Simulation summary

reaction Mo((CH3)3CN)2Cl2* + O* → Mo(CH3C(CH2)(CH3)N)((CH3)3CN)Cl2* + OH* on Mo(110) precovered with 9.1 O per nm², 1.75 nm² surface supercell | RPBE//rev-vdW-DF2 (remark: an adsorbed state may be short-lived; it may split as it lands) | transition-state energy relative to the separately adsorbed reactants 2.12 eV
rock-salt MgO, Zr atom occupying a Mg lattice site, total magnetic moment 0 μB for q = +2 and 1 μB for q = +1 | HSE06 + one-dimensional multiphonon theory (remark: the carrier changes its orbital on the way; from an extrapolated curve; other routes probably dominate; such values missed their lab check badly, and real capture can be far faster) | direct NMP electron capture cross section, 300 K, charge state +2 1.1e-17 cm² | direct NMP electron capture cross section, 150 K, charge state +2 2.2e-17 cm² | direct NMP electron capture cross section, 450 K, charge state +2 7.3e-18 cm² | Cn (300 K, direct multiphonon capture, defect charge q = +2 before capture) 2.1e-10 cm³/s | local Arrhenius activation energy of the electron-capture cross-section σn at about 300 K, trap charge +2 before capture -0.03 eV
NH₃-mediated Si–N bond hydrolysis in Si(CH₃)₃–NHSiH₃ (SiCN cluster model) in water, extra explicit waters: 3, etchant: 1 M, mechanism: associative | ωB97M-V/SMD//B3LYP-D4 (remark: this method missed its lab check; ωB97M-V's Si-N barriers are far below those from measured etch rates) | gas-phase electronic contribution to ΔG‡ at 25 °C 100.3 kJ/mol | continuum solvation correction ΔΔG_solv to the free-energy barrier at 25 °C -50.0 kJ/mol | ZPE contribution to ΔG‡ at 25 °C 10.2 kJ/mol | thermal enthalpy term in the activation free energy at 25 °C -3.7 kJ/mol | ΔG‡ − ΔH‡ at 25 °C (entropic term, −TΔS‡) 60.1 kJ/mol
CH₃CH₂CH₂* dissociation to CH₃CHCH₂* + H* at the (100) surface of rhodium | harmonic transition-state theory on optB88-vdW//rev-vdW-DF2 (remark: the same calculation in rev-vdW-DF2 missed its lab check on barriers) | log₁₀ of the forward rate constant kf (s⁻¹) at 200 °C 10.3 | log₁₀ of the forward rate constant kf (s⁻¹) at 300 °C 10.7 | log₁₀ of the forward rate constant kf (s⁻¹) at 400 °C 11.0 | log10 of the backward rate constant in site⁻¹ s⁻¹ at 300 °C and unit coverages 5.8
aqueous Si–N cleavage of the Si(OH)₃-NH₂ cluster model of SiN_x with water as the reactant and H₂SO₄ as the promoter, associative reaction path, 1 M etchant as a preformed complex, 3 added explicit waters | r²SCAN-D4/SMD//B3LYP-D4 (remark: this method missed its lab check) | ΔG(separated reactants → reactant complex) at 25 °C -30.2 kJ/mol
C (Fd-3m), Zn on C's site, neutral, 2 unpaired electrons, 1e20 defects/cm³, 300 K, relaxation-time approximation | HSE06 (partly with r²SCAN force constants) + T-matrix and Boltzmann transport (remark: the same calculation in r2SCAN missed its lab check; leaves out scattering by the defect's spin or reorientation; rough, as its spin state depends on the k-points) | phonon frequency at 50% cumulative lattice thermal conductivity 15 THz | phonon MFP Λ at κ_cum/κL = 50% 79 nm
amorphous In-Zn oxide (In:Zn = 2:1), O atom (neighbours Zn at 1.97 Å (which has 4 O), In at 2.20 Å (5 O), In at 2.27 Å (7 O), In at 2.37 Å (6 O); 2.76 Å from the defect) at an O vacancy (charge +2; the missing O was bonded to 3 In; nearest metals In at 2.1 Å, In at 2.6 Å, In at 3.4 Å, In at 3.5 Å and In at 3.5 Å), 1 eV broadening, energy scale calibrated to ZnO's measured peak | r²SCAN with half a core hole (remark: not checked against measurements; a learned potential made the glass) | O K-edge σ_abs at peak 1 of 3 1.35 Mb | absolute height of the 2nd of 3 peaks in the oxygen K-edge absorption spectrum 0.90 Mb | peak absorption cross section σ_peak at the oxygen K edge (3rd peak out of 3) 0.41 Mb
monoclinic HfO₂, Nb–Sr defect pair (Nb_Hf–Sr_Hf), charge -2, spin 1/2, about C1 symmetry, nucleus: Sr with 7 O at 2.29 to 2.47 Å, part of the defect, 3.31 Å from the atom with the most spin | HSE06 (remark: the isotropic part lacks core polarization) | strontium-87 Fermi-contact hyperfine coupling -0.14 MHz | axial hyperfine constant b(⁸⁷Sr) (with A∥ = a + 2b) -0.10 MHz
Al(iPr-amd) adsorbed on Al/Cu-terminated η2-CuAl(001) (axes b < c < a), iPr-amd: N,N'-diisopropylacetamidinate | rev-vdW-DF2 | largest C-N bond length inside the adsorbate 1.50 Å
monolayer of SnSe isostructural with SnS, at +2% biaxial strain, in a form that is relaxed from a start with the two planes slid opposite ways, and the metals close together between the chalcogens, on the polar form's lattice | r²SCAN+rVV10 (remark: not checked against measurements) | energy measured from that of the polar phase 200.35 meV per 4-atom cell
zinc-blende InP (F-43m), Os on In's site, charge +1, atom: In with 4 P at 2.55 to 2.64 Å, 4.1 Å from the defect | PBEsol ΔSCF on r²SCAN geometries (remark: such values missed their lab check, which had only other elements; one k-point can split like atoms by about 0.3 eV) | EB(In 3d) − EB(In 3d, perfect crystal) 0.13 eV
tetragonal TiAlN₂ (#141), single additional Ta atom, ordered alloy, replacing one Al, which is displaced (kick-out) | r²SCAN | Bader charge on Ta 1.85 e | magnetic moment on the Ta atom 0 μ_B | relaxation volume 25.2 Å3 | shortest Ta-N interatomic distance 2.10 Å | shortest Ta-Ti interatomic distance 2.61 Å
IrO2 (P42/mnm), Ge on O's site, rich limits set by the pure elements or spontaneous vacancies, ignoring other compounds | optB86b-vdW on r²SCAN geometries (remark: not checked against measurements) | Ge impurity formation energy in the Ir-rich limit, referenced to bulk Ge 3.92 eV | Ge impurity formation energy in the O-rich limit, referenced to bulk Ge 5.34 eV
(0001) face of ruthenium with 25% of its hcp hollows filled by oxygen in a 2×2 superstructure, intact adsorbed PCl3, adsorption density 0.99 nm⁻² | r²SCAN on r²SCAN+rVV10 geometries (remark: at best metastable, as a reacted form is lower) | WF after adsorption 5.13 eV
zinc-blende GaAs, C–vacancy defect pair (C_As–V_As), charge +1, spin 1/2, about Cs symmetry, nucleus: Ga with 4 As at 2.45 to 2.48 Å, 4.0 Å from the atom with the most spin, mean of 2 alike | HSE06 (remark: this charge is never the stable one; the isotropic part lacks core polarization) | ⁶⁹Ga principal hyperfine coupling constant (smallest in magnitude) 57.6 MHz | intermediate-magnitude principal value of the ⁶⁹Ga hyperfine tensor 58.8 MHz | largest-magnitude principal value of the ⁶⁹Ga hyperfine tensor 69.2 MHz
quartz (SiO₂) (#154), Ga–K defect pair (Ga_Si–Kᵢ), charge +1, spin 1/2, about C1 symmetry, nucleus: O with 1 Si at 1.62 Å, 1 Ga at 1.81 Å and 1 K at 2.77 Å, 2.47 Å from the atom with the most spin | PBEsol on HSE06 geometries (remark: HSE06, which gave the structure, may spread the hole too far) | isotropic hyperfine parameter a for ¹⁷O -14.5 MHz | anisotropic ¹⁷O hyperfine coupling constant b (A∥ = a + 2b) -39.9 MHz | N↑ − N↓ in the atom's Voronoi cell 0.253 electrons